Computed values

PdSe (No. 194), (11-20) face, 7.6 Å thick film by AM05 → work function Φ 5.19 eV